Calculated properties

At the HSE06 ΔSCF on r²SCAN+rVV10 geometries level, a Zr atom (bonded to 4 Cl, and to 2 O of the surface) of intact adsorbed ZrCl4 on amorphous SiO2 with a surface OH density of 4.1 nm⁻² (at a coverage of 0.69/nm²) (remark: its lab check passed, but had no case like this; one small patch, and a learned potential made the glass; the surface is metastable, as it has a lower form; its calibration, in a metal, may not carry over; less sure for a transition metal in a compound) shows a Zr 3d5/2 BE (vs. E_vac of the adsorbate-free surface, one-point calibration to experiment) of 188.20 eV. At the HSE06 ΔSCF on r²SCAN+rVV10 geometries level, a surface Zr atom (bonded to 6 O, and to O of the adsorbate; 1.0 Å below the adsorbate-free surface's top heavy atom; one of 2 alike) beside intact adsorbed hexafluoroacetylacetone (enol) on ZrO2(-111) (monoclinic, clean surface) (at a coverage of 0.75/nm²) (remark: its lab check passed, but had no case like this; its calibration, in a metal, may not carry over; at best metastable, as a reacted form is lower; less sure for a transition metal in a compound) shows a Zr 3d5/2 BE (vs. E_vac of the adsorbate-free surface, one-point calibration to experiment) of 186.91 eV.